At the DFT-r2SCAN level, a Ga atom (bonded to 4 O; 3.59 Å from the defect) at an O vacancy holding one H (charge +1; as H on metal; the missing O was bonded to 2 In and 1 Ga; nearest metals Ga at 1.5 Å, In at 2.2 Å, In at 2.7 Å, Ga at 3.5 Å and Ga at 3.6 Å) in a-InGaZnO4 obtained at a quenching rate of 270 K ps⁻¹ (remark: not checked against measurements; a learned potential made the glass; without the cell's charged background, about 0.2 eV higher per unit of positive charge; with the core hole its sign may differ) shows an initial-state chemical shift of the Ga 1s binding energy from its mean in the defect-free film of 0.18 eV and a defect-induced initial-state shift in the Ga 1s binding energy of the same atom of -0.07 eV.